DFT results

When Fr₂TlAs in Amm2 is calculated with r2SCAN shifted to the HSE06 gap with spin–orbit coupling, the calculated onset above band gap is 0.04 eV, the onset of direct absorption at 10 per μm is 1.31 eV, the direct absorption at 589 nm is 25 per μm and the efficiency of an ideal solar cell 0.5 μm thick by direct absorption is 9.6 %.
We ran r2SCAN+U+rVV10 shifted to the HSE06 gap on CrNbI₆ in Cm and found that its calculated onset above band gap is 0.06 eV, its onset of direct absorption at 10 per μm is 0.94 eV, its direct absorption at 589 nm is 9.0 per μm and its efficiency of an ideal solar cell 0.5 μm thick by direct absorption is 21.1 %.
We ran r2SCAN shifted to the HSE06 gap on YbBiO₄ in P2/c and found that its calculated onset above band gap is 0.09 eV, its onset of direct absorption at 10 per μm is 2.31 eV, its direct absorption at 589 nm is 2.5 per μm and its efficiency of an ideal solar cell 0.5 μm thick by direct absorption is 21.3 %.
When MgMn₄O₈ in R3̄m is calculated with r2SCAN+U shifted to the HSE06 gap, the calculated onset above band gap is 0.74 eV, the onset of direct absorption at 10 per μm is 2.37 eV, the direct absorption at 589 nm is 0.73 per μm and the efficiency of an ideal solar cell 0.5 μm thick by direct absorption is 14.8 %.